Within HSE06 ΔSCF on r2SCAN+rVV10 geometries, a surface O atom (bonded to H and Zn, and to Hf of the adsorbate; donating an H bond to O; 0.5 Å above the adsorbate-free surface's top heavy atom; one of 2 alike) beside intact adsorbed Hf(NMe2)4 on hydroxylated (0001) surface of wurtzite ZnO with 5.6 bridging OH groups per nm² (adsorbed at an areal density of 0.92/nm²) (remark: its lab check passed, but had no case like this; the slab has an unscreened polarization field; the slab's own field lowers the top's lines by roughly 0.2 eV against the substrate's; a bond of the surface opens) is found to have a core-level O 1s binding energy (from the vacuum level of the adsorbate-free surface, calibrated to one measured line) of 533.88 eV and a core-level O 1s binding-energy shift (relative to the substrate's own line) of 0.77 eV.
Within LC-ωPBE-D3(BJ)/SMD//B3LYP-D4, the aqueous cleavage of the Si-O bond of Si(C(CH3)3)(OH)2-OSiH3 (a cluster model of a low-k film or a silane's monolayer) by HF with H3O⁺ (3 further explicit waters, etchant at 1 mol/L, its parts already together, associative path) (remark: this method missed its lab check) is found to have a Gibbs energy barrier at 25 °C (largest rise from the reactants or any minimum reached first) of 80.3 kJ/mol and a log10 of the Eyring rate per bond in s⁻¹ (25 °C, 1 mol/L of preassociated etchant) of -1.3.
Within DFT (PBEsol), the band of the symmetric C-H stretch of CH3 bonded to Si (3 modes per cell) at the reacting site after the step O-H* + SiMe3(NMe2) → O-SiMe3* + HNMe2 on α-cristobalite SiO2(101) with a single-silanol density of 4.9 nm⁻² (cell area 1.6 nm²) (remark: not checked against measurements; the product may have lower forms) is found to have an infrared intensity (per cell, field normal to the surface) of 1.1 km/mol.
Within r2SCAN meta-GGA, a Zn(Al) center in Ru2Al3 (I4/mmm, No. 139) (most stable of the symmetry-inequivalent sites) is found to have a Bader charge of Zn of -0.06 e, a magnetic moment of Zn of 0 μB, a relaxation volume of -0.6 Å³, a shortest Zn-Ru distance of 2.57 Å and a shortest Zn-Al distance of 2.62 Å.
Within LAK on r2SCAN geometries, an O atom (bonded to 1 In and 2 Ga; 2.91 Å from the defect) at an O vacancy holding one H (charge -1; as H on metal; the missing O was bonded to 2 In and 2 Ga; nearest metals Ga at 1.8 Å, In at 2.3 Å, In at 2.6 Å, Ga at 3.4 Å and Ga at 3.5 Å) in In-Ga-O in the amorphous phase (In:Ga at. ratio 3:1) (remark: such values missed their lab check; a learned potential made the glass; the structure isn't a minimum in HSE06; it may ionize in a larger cell; metals trap two of the electrons, and in HSE06 such forms are almost never as stable as charge +1; includes a lasting rearrangement of the glass) is found to have a quadrupole coupling C_Q of ¹⁷O of 3.54 MHz.
Within ωB97X-D3(BJ), the gas-phase oxidative addition Rh(Me-amd)(CO)2 + SiH2Cl2 → Rh(Me-amd)(SiH2Cl)Cl(CO)2 (Me-amd: N,N'-dimethylacetamidinate) (remark: the path may end in a higher isomer of the product) is found to have a Hirshfeld charge on the Rh in the product of 0.33 e.
A Cl atom (bonded to In, and to Ir of the surface; one of 2 alike) of intact adsorbed InCl3 on uncovered (111) face of iridium (adsorbed at an areal density of 0.98/nm²) was studied in r2SCAN+rVV10 (remark: at best metastable, as a reacted form is lower), where its bond length Cl-In equals 2.61 Å, its bond length Cl-Ir (to the surface) equals 2.42 Å and its height above the adsorbate-free surface's top heavy atom equals 2.5 Å.
CH3CH2OH* dissociation to CH2CH2OH* and H* on the PhEt-covered Mo(110) surface (1.7 PhEt/nm²) (1.75 nm² cell, PhEt: ethylbenzene) was studied in rev-vdW-DF2 (remark: this method missed its lab check on clean surfaces' barriers; the search may have missed a lower arrangement of the layer; the clean surface's cell may differ in width), where its energy of the transition state less that on the clean surface, both relative to the gas equals 0.26 eV.
The reaction Zn(CH3)2(g) → ZnCH3* + CH3* (dissociative adsorption; ZnCH3 goes to the Sb atom and CH3 to the Ga atom) at two bonded surface atoms (bare Ga and bare Sb) on clean (110) surface of GaSb (1.58 nm² surface cell) was studied in ωB97M-V//r2SCAN+rVV10 (remark: not checked against measurements), where its adsorption energy before reaction (negative if bound) equals -0.77 eV and its reaction energy (from the separated reactants to the product) equals -1.29 eV.
Within r2SCAN+rVV10, HBr adsorbed on bare Ru(10-10) (coverage 1.09 per nm², intact) (remark: at best metastable, as a reacted form is lower in r2SCAN+rVV10) is found to have a net Bader charge on the adsorbate of 0.07 e and a work function change on adsorption of -0.64 eV.
the breaking of the Si-O bond in a cluster model of SiGe, SiH(GeH3)2-OH, on reaction with HF in the aqueous phase (associative attack at 1 molar etchant, with 3 more water molecules included explicitly) was studied in LC-ωPBE-D3(BJ)/SMD//B3LYP-D4 (remark: this method missed its lab check), where its Gibbs energy of the reactant complex relative to the separated reactants (25 °C) equals 16.0 kJ/mol, its Gibbs energy of the first transition state relative to the separated reactants (Si-F forms and 2 H transfers, 25 °C) equals 55.0 kJ/mol, its Gibbs energy of the intermediate relative to the separated reactants (adduct, 25 °C) equals 60.3 kJ/mol, its Gibbs energy of the second transition state relative to the separated reactants (Si-O breaks and 2 H transfers, 25 °C) equals 57.6 kJ/mol and its Gibbs energy of the product complex relative to the separated reactants (25 °C) equals 14.1 kJ/mol.
Co diffusion along the coincidence interface of Cu(111) with two sheets of graphene (commensurate 12:13 surface cells, θ = 16.1°, ε(graphene) = -1.5%, -1.5%) was studied in rev-vdW-DF2 (remark: the same calculation in r2SCAN missed its lab check; an idealized interface), where its activation energy including any defect formation (along [-101]) equals 1.17 eV, its activation energy including any defect formation (along [1-21]) equals 1.17 eV, its activation energy in the easiest direction minus the bulk's equals -0.94 eV and its activation energy in the easiest direction minus the bulk's, plus the segregation energy equals -0.89 eV.
the reaction Rh(CH3C(O)CHC(CH2)O)(acac)2* → Rh(acac)2* + CH3C(O)CHC(CH2)O* on Rh(111) precovered with 23.5 B per nm² (1.57 nm² cell, acac: acetylacetonate) was studied in harmonic transition-state theory on RPBE//rev-vdW-DF2 (remark: the surface itself rearranges; the layer rearranges into a lower form than its reference; the layer has a lower arrangement that the search missed; counts from the reactant's rearranged layer; the search may have missed a lower arrangement of the layer), where its log10 of the forward rate constant in s⁻¹ (200 °C) equals 10.6, its log10 of the forward rate constant in s⁻¹ (300 °C) equals 11.2 and its log10 of the forward rate constant in s⁻¹ (400 °C) equals 11.6.
Within HSE06 on r2SCAN geometries, a Ga atom (bonded to 5 O; to 4 O without the defect; 2.65 Å from the defect) at interstitial H (charge +1; as a hydroxyl; nearest metals Ga at 2.6 Å, In at 2.7 Å, In at 2.7 Å, Ga at 3.0 Å and Zn at 3.4 Å) in amorphous InGaZnO4 (a-InGaZnO4) (remark: such values missed their lab check; a learned potential made the glass; includes a lasting rearrangement of the glass) is found to have a quadrupole coupling C_Q of ⁷¹Ga of -25.5 MHz.
An O atom (bonded to 2 In and 2 Zn; 3.63 Å from the defect) at an O vacancy (charge 0; the missing O was bonded to 3 In and 1 Zn; nearest metals Zn at 1.6 Å, In at 2.0 Å, In at 2.0 Å, In at 2.9 Å and In at 3.1 Å) in In-Zn-O in the amorphous phase (In:Zn at. ratio 1:1) was studied in r2SCAN meta-GGA (remark: such values missed their lab check; a learned potential made the glass), where its quadrupole coupling C_Q of ¹⁷O equals 1.96 MHz and its field-gradient asymmetry η equals 0.77.
CH3N(CH3)CH2C(CH3)O(ads) → CH3N(CH3)CHC(CH3)O(ads) + H(ads) on Al/Cu-terminated η2-CuAl(001) in the b < c < a axis setting was studied in r2SCAN+rVV10//rev-vdW-DF2 (remark: the same calculation in rev-vdW-DF2 missed its lab check; a much lower path may exist), where its activation barrier from the adsorbed reactant equals 1.27 eV and its energy of the transition state relative to the gas-phase reactant equals -1.67 eV.
Within DFT (PBEsol), randomly distributed F interstitials in tantalum metal (Im-3m, No. 229) (6.0 for every 100 atomic sites of the perfect crystal) is found to have a density of 16.7 g/cm³ and a volume change from the perfect crystal with as many sites (uncertain by 0.5 points or more) of 3.4 %.
Within r2SCAN-D4/SMD//B3LYP-D4, NH3-promoted Si–N hydrolysis of the silicon nitride model cluster Si(NHSiH3)(NH2)2-NH2 in water (associative attack at 1 molar etchant, with 3 more water molecules included explicitly) (remark: this method missed its lab check) is found to have a Gibbs energy of the third transition state relative to the separated reactants (Si-N breaks, 25 °C) of -4.7 kJ/mol and a Gibbs energy of the product complex relative to the separated reactants (25 °C) of -54.3 kJ/mol.
Within BEEF-vdW on rev-vdW-DF2 geometries, an ordered monolayer of the phosphonic acid C11H25O4P (R-PO(OH)2 → RPO3H* + H*, R = 11-hydroxyundecyl, H* on a surface anion) on clean rutile TiO2(110) slab (remark: not checked against measurements; sensitive to the slab's thickness; a small difference, which magnifies errors; at one density or more, not every molecule is bonded to the surface; at one density or more, protons moved, so the layer isn't quite the equation's product) is found to have a reaction energy per added molecule (on going from 3.49 to 5.23 per nm², negative if favourable) of -1.3 eV.
A neutral Te atom on Si's site in clean Si(001)-2×1 with its top two layers of Ge (2.36 nm² surface cell) was studied in r2SCAN+rVV10 (remark: includes a rearrangement of the surface; the dopant has lost some of that site's bonds), where its mean length of the Te atom's bonds to the host (in the fourth atomic layer (under a dimer row)) equals 2.59 Å.
the Σ9 (221)[1-10] symmetric tilt grain boundary in fcc Cu (pulled along its normal at 0 K with the lateral lattice held, 40-site bicrystal 2.5 Å across at its narrowest with boundaries 12 Å apart, 450 eV cutoff) was studied in RPBE (remark: not checked against measurements), where its last normal stress before it first gives way equals 9.9 GPa.
Within HSE06 hybrid DFT, a F(i) center in bixbyite indium sesquioxide (Ia-3, No. 206) (remark: the guest may have taken a host atom's site) is found to have a distance from the F atom to its nearest neighbour, In (charge +1) of 2.23 Å.
Within a mean-field microkinetic model on rev-vdW-DF2 (worse than guessing on published processes), MoOCl4-then-(CH3)3CNH2 thermal ALD of Mo2N on Mo/N-terminated β-Mo2N (001) (doses: 10 Pa for 2 s then 100 Pa for 10 s, with 5 s purges) (remark: this model missed its lab check; the model lacks some of a nitride's states, so a lack of growth may be false; no growth of Mo2N, with solid MoCl2 favoured; that may be false, as this functional puts deposition too far uphill) is found to have a net Mo growth per cycle (400 °C) of -0.044 atoms/nm² and a net N growth per cycle (400 °C) of 0.00 atoms/nm².
a regular Hf-O bond in the near-interface region of HfO2 on the (001) surface of Ge (1.8 Å into the amorphous HfO2 from interface 1, the upper (001) face of Ge against HfO2, total charge 0, reaction: among the atoms of Hf-O + HF, a step that breaks O-Hf, O-Hf, O-Hf, O-Hf, Hf-O and O-H and forms O-Hf and O-H) was studied in r2SCAN meta-GGA (remark: one path at one site in one model; a more direct path may be much lower; only H's modes are counted, with one too many at the saddle; not checked against measurements), where its zero-point correction to the forward barrier (with hydrogen) equals -0.051 eV, its zero-point correction to the forward barrier (with deuterium) equals -0.036 eV, its zero-point correction to the reverse barrier (with hydrogen) equals -0.022 eV, its zero-point correction to the reverse barrier (with deuterium) equals -0.015 eV, its zero-point correction to the reaction energy (with hydrogen) equals -0.029 eV and its zero-point correction to the reaction energy (with deuterium) equals -0.021 eV.